DFT results

Compound, System, Theory, Remark, q_IAO(Se) in the ground state [e]
amorphous HfO2 on monolayer WSe2, Se atom (bonded to 3 W at 2.52 to 2.53 Å; 3.0 Å from the defect's centre; 1.5 Å into the monolayer WSe2 from the interface) at an O dangling bond (backed by one Hf) (charge -1; 1.0 Å into the amorphous HfO2 from the interface) in a stack, HSE06 on HSE06+D3(BJ) geometries, one small model of the interface, -0.06